Simulation summary

* A-type lanthanum(III) oxide, Ge-for-La substitution, charge -2, spin 1/2, about C1 symmetry, nucleus: La with 7 O at 2.34 to 2.88 Å and 1 Ge at 3.25 Å, 3.25 Å from the atom with the most spin: HSE06 hybrid DFT (remark: this charge is never the stable one; the isotropic part lacks core polarization) principal ¹³⁹La hyperfine value (smallest in size) -7.41 MHz, principal ¹³⁹La hyperfine value (middle in size) -9.79 MHz, principal ¹³⁹La hyperfine value (largest in size) -9.91 MHz